First-principles data

transition-state theory on HSE06-D3(BJ)//r2SCAN+rVV10 predicts that the reaction C-H* + RuO4 → C-(RuO4·H)* at a full inhibitor layer of HCOOH (bound by HCOOH + OH* → CHO2* + H2O; 1.4 per nm²) on SiOCH model surface of methylated a-SiO2 (2.8 Si-CH3/nm², 1.4 OH/nm²) (cell footprint 1.45 nm², gas pressure set to 10 Pa) (remark: not checked against measurements; one patch of a glass that a learned potential made; the slab may have a lower form; with estimated vibrations) has a lg(k/s⁻¹) for the reaction starting from the adsorbed state, 250 °C of 0.5.